First-principles data

DFT (PBE) predicts that a film with its surfaces parallel to the (010) planes of zirconium monosilicide (ca. 8 Å thick) has a DOS within ~0.2 eV of E<sub>F</sub> of 0.477 states/eV per atom.
DFT (PBEsol) predicts that Pt<sub>4</sub>Al<sub>2</sub>P<sub>3</sub>I<sub>3</sub> [P3m1] has a DOS within ~0.4 eV of E<sub>F</sub> of 0.355 states/eV per atom.
r2SCAN meta-GGA predicts that Cs3Rb2Ca2As3 [Imm2] has a formation energy of -0.72 eV atom⁻¹.
r2SCAN meta-GGA predicts that TiCrV<sub>2</sub>O<sub>8</sub> [C2/m] (remark: doubtful: it includes the strain energy of another functional's geometry) has a formation energy of -2.68 eV atom⁻¹.